{"compound": "Ta3MoS7Se", "space_group": "R3m", "system": "neutral sulfur monovacancy (site 4 of 7), 36-atom cell, from the pure elements", "method": "HSE06+D3(BJ)", "remark": "doubtful: it includes the strain energy of another functional's geometry", "formation enthalpy [eV]": 3.05}
{"compound": "Pb8Sn4S9BrSe2", "space_group": "Cm", "system": "close pair", "method": "rVV10", "cell parameter a [Å]": 12.22, "b lattice parameter [Å]": 17.15, "c [Å]": 12.81, "minimum distance between the two bromine atoms [Å]": 4.215}
{"compound": "PtNi2Cu3", "space_group": "P-6m2", "system": "(11-20) surface, 6.4 Å film", "method": "HSE", "mean density of states in a window of roughly ±0.2 eV centred on E_F [states/eV per atom]": 0.278, "spin polarization near E_F [%]": -5.06, "maximum local spin moment [Bohr magnetons]": 1.028}
{"compound": "Ti3VC2P2(11-20) surface", "space_group": "P3m1", "system": "7.8 Å film", "method": "GGA-PBEsol", "surface energy σ [J m-2]": 2.63}